Computed values

Ia-3 In2O3 with 9.5×10²⁰ Mn atoms/cm³ occupying 3.12% of the In positions, neutral dopants periodically arranged on sites of symmetry 2 with 6-fold oxygen coordination, undoped lattice constants from r2SCAN, SOC omitted; TASK on r2SCAN geometries (remark: not checked against measurements; another form is close in energy, and other methods may prefer it); theoretical Ē(third-lowest majority-spin in-gap impurity band) − E_VBM 2.34 eV; theoretical bottom of the third-lowest majority-spin impurity band in the gap (above the valence band edge) 2.33 eV; theoretical top of the third-lowest majority-spin impurity band in the gap (above the valence band edge) 2.35 eV; fractional occupation of the third-lowest majority-spin gap-state band 0.0 %; share on Mn of the third-lowest majority-spin impurity band in the gap 56 %; share on Mn's neighbors of the third-lowest majority-spin impurity band in the gap 35 %